Cd4ZnS4Te [R3m], copper-on-cadmium substitution (CuCd) (site 4 of 4), sublattice concentration 1/16; GGA-PBEsol (remark: doubtful: the moment doesn't fit the electron count, so bands are partly filled on this k-mesh); net magnetic moment of the simulation cell (spin only) 0.554 Bohr magnetons; max. atomic spin moment ms 0.122 Bohr magnetons
Cd2ZnTe3 [C2], (100) face, 20.2 Å slab; HSE; calculated electronic band gap 1.96 eV
Ca2Au3Bi [P6/mmm], Mg substituting for Ca (next to 8 Au, 4 Bi and 2 Ca), 12.5% Mg; HSE (remark: doubtful); D(E) averaged from about 0.4 eV below to about 0.4 eV above EF 0.296 states/eV per atom
rhombohedral perovskite lanthanum gallium oxide; SevenNet-0 (machine-learned potential); heat of formation -2.71 eV atom⁻¹
fluorite-type PtSn2, molybdenum-on-tin substitution (MoSn), sublattice concentration 1/16; WC; D(E) averaged from about 0.4 eV below to about 0.4 eV above EF 0.430 states/eV per atom; near-EF spin polarization 7.10 %; net magnetic moment of the simulation cell (spin only) 1.303 Bohr magnetons; max. atomic spin moment ms 1.082 Bohr magnetons
Sr3Mg2Al4 [C2/m], (010) face, 9.6 Å slab; GGA-PBEsol; average nearest-neighbor distance ⟨dNN⟩ 2.937 Å; slab thickness d between the centres of the outermost atoms 7.392 Å; closest atom–atom distance 2.629 Å
Y2ZnMnO6 [C2/m], neutral oxygen self-interstitial (O_i), 40-atom simulation cell, with respect to the elemental phases; MS-PBEl (remark: doubtful: it includes the strain energy of another functional's geometry); formation energy 3.23 eV
KLi2As [Pmmn], (100) face, 8.9 Å slab; HSE; calculated electronic band gap 1.46 eV
Hf3ZrO8 [I-42m]; GGA-PBEsol; calculated widest band gap in the vicinity of the Fermi level 4.394 eV; calculated E_LUMO − E_HOMO 4.394 eV
LaScCu3Ni [P3m1]; r²SCAN; D(E) averaged from about 0.4 eV below to about 0.4 eV above EF 0.643 states/eV per atom; LaScCu4–LaScNi4 mixing energy (P6/mmm endmembers as reference) -3.483 meV/atom
Ta2WC3 [I4/mmm]; LDA (VWN); D(E) averaged from about 0.2 eV below to about 0.2 eV above EF 0.380 states/eV per atom
InSbSe2 [R-3m], (11-20) face, 6.2 Å slab; TASK (remark: doubtful); WF 3.50 eV
Ti2VC3 [I4/mmm], (100) face, 7.5 Å slab; GGA-PBEsol; WF 4.06 eV
Ru11Rh3 [P3m1]; MACE-MPA-0 (machine-learned potential); bulk modulus 336 GPa
CrB-type tantalum monoboride, (100) face, 6.5 Å slab; BEEF-vdW (remark: doubtful: it includes the strain energy of another functional's geometry); γ_surf 4.34 J m⁻²
Au2In6Sn [P-3m1], neutral Au vacancy, 36-atom cell; r²SCAN; D(E) averaged from about 0.4 eV below to about 0.4 eV above EF 0.348 states/eV per atom
Ba3OS2 [P-3m1], neutral sulfur-site vacancy (VS), 24-atom host supercell; B1WC (remark: doubtful: the moment doesn't fit the electron count, so bands are partly filled on this k-mesh); calculated widest band gap in the vicinity of the Fermi level 1.603 eV; calculated E_LUMO − E_HOMO 0.000 eV; net magnetic moment of the simulation cell (spin only) 1.5 Bohr magnetons; max. atomic spin moment ms 0.022 Bohr magnetons
cupric molybdate-III, magnesium-on-copper substitution (MgCu), sublattice concentration 1/4; HSE (remark: not the ground state); calculated widest band gap in the vicinity of the Fermi level 2.845 eV; calculated E_LUMO − E_HOMO 2.845 eV; net magnetic moment of the simulation cell (spin only) 3 Bohr magnetons; max. atomic spin moment ms 0.778 Bohr magnetons
ZrTiSiGe [Pm], (010) surface, 5.5 Å film; HSE (remark: doubtful); D(E) averaged from about 0.2 eV below to about 0.2 eV above EF 0.184 states/eV per atom
La2CoAl8 [Cmmm], mercury-on-aluminum substitution (HgAl) (site 3 of 3), sublattice concentration 1/24; DFT-LDA; D(E) averaged from about 0.4 eV below to about 0.4 eV above EF 0.382 states/eV per atom
Sr4SnO6 [R-3c], gallium-on-tin substitution (GaSn), sublattice concentration 1/4; r2SCAN+rVV10 (remark: doubtful: it includes the strain energy of another functional's geometry); energy of substitution 1.79 eV
Ba2SiSSe3 [P21/m]; HSE; calculated widest band gap in the vicinity of the Fermi level 3.298 eV; calculated E_LUMO − E_HOMO 3.298 eV
Pt2AuCu [R-3m]; r²SCAN; D(E) averaged from about 0.2 eV below to about 0.2 eV above EF 0.477 states/eV per atom; average Fermi velocity 7.300 10⁵ m/s
Cu2InAlSe4 [I-42m], (100) face, 14.2 Å slab; HSE12; calculated electronic band gap 1.45 eV